DFT results

ordered Mo0.375W0.625N [C2/m], +2.4% uniaxial strain along [001] | GGA-PBE | electronic density of states near the Fermi level (within about 0.4 eV): 0.465 states/eV per atom | strain energy per atom: 12.24 meV atom⁻¹ | uniaxial normal stress (compression negative): 16.13 GPa